First-principles data

Q: What does PBEsol give for CaMgAgGaSe₄ (I4̄)?
A: The conduction-band effective mass is 0.16 m0.

Task: estimate the PBEsol result for Hf₂Ti₃Nb₃C₄ (P3m1).
Answer: density of states within about 0.4 eV of the Fermi energy 0.674 states/eV per atom

Task: estimate the LDA result for CaZrP (P4/nmm).
Answer: density of states within about 0.2 eV of the Fermi energy 0.331 states/eV per atom

Task: estimate the PBEsol result for the (100) surface of Li2CN2 (I4/mmm) (3.7 Å film).
Answer: computed electronic band gap 3.62 eV